Simulation summary

| compound | symmetry | method | bulk modulus [GPa] |
|---|---|---|---|
| CuTl$_{3}$As$_{2}$Se$_{2}$ | P$\bar{4}$m2, no. 115 | PET-OMat-S (machine-learned potential) | 43 |
| CaCdOS | P63mc | DFT (PBEsol) | 71 |
| MgZn$_{4}$O$_{5}$ | I$\bar{4}$m2, no. 119 | MACE-MPA-0 (machine-learned potential) | 127 |
| ZrNbAl | P63/mmc | SevenNet-l3i5 (machine-learned potential) | 132 |